Computed values

compound & space group & case & theory & remark & result \\
\hline
Bi₄PO₄Cl & No. 12 & (001) biaxial strain, ε = -2% & PBE & - & distance from bismuth to the furthest atom in its first coordination sphere 2.429 angstrom; (001) out-of-plane strain 1.351 % \\
Al₂NP & No. 164 & - & rev-vdW-DF2 & without LO-TO splitting & ω_max(Γ) 490 cm⁻¹ \\
AlB5N6 & Amm2 & - & GFN1-xTB (tight binding) & doubtful: it relaxed to a cell whose proportions differ from the given one's by over 8% & conduction-band effective mass 1.12 m_e \\
Pb₆SnSe₇ & No. 139 & - & PBE & - & ΔEf -0.55 eV/atom \\
CsLi3S2 & P-3m1 & +2% biaxial strain in the (0001) plane & r2SCAN & - & lattice constant a 6.058 angstrom; cell length c 6.081 angstrom; D_calc 1.872 g/cm3; mean NN distance 2.501 angstrom; minimum distance from S to its nearest neighbors 2.227 angstrom; distance from sulfur to the furthest atom in its first coordination sphere 2.227 angstrom \\
Mo & - & - & MS2 & - & density of states within about 0.2 eV of the Fermi energy 0.588 states/eV per atom; average Fermi velocity 8.179 10⁵ m/s \\
In2GaAlO6 & P-6m2 & +0.75% uniaxial strain along [0001] & SevenNet-0+D3(BJ) (machine-learned potential) & - & E(ε) − E(0) 0.382 meV atom⁻¹; axial stress under uniaxial loading (tensile positive) 1.432 GPa \\
CaZnFe₄O₈ & No. 160 & - & PBE & - & lattice constant a 5.945 angstrom; cell length c 15.48 angstrom; D_calc 4.802 g/cm3; mean NN distance 1.971 angstrom \\
HfSn₃O₈ & No. 10 & (001) biaxial strain, ε = +1.2% & PET-MAD-S 1.6 (machine-learned potential) & - & E(ε) − E(0) 3.312 meV atom⁻¹; direction-averaged in-plane stress σip (positive for tension) 3.521 GPa \\
CdBiO2Cl & - & sheet & PBEsol & doubtful & conduction-band effective mass 2.57 m_e \\
GeSc₄Te₇ & No. 164 & - & rVV10 & - & reciprocal of the direction-averaged inverse hole effective mass 0.404 m_e; GH 18.92 GPa; VRH Young's modulus 47.62 GPa; single-crystal elastic constant C11 71.67 GPa; single-crystal elastic constant C12 19.72 GPa \\
Ge2VSbTe5 & P3m1 & -0.5% uniaxial strain along [11-20] & rev-vdW-DF2 & - & cell volume per atom 27.7 Å³/atom \\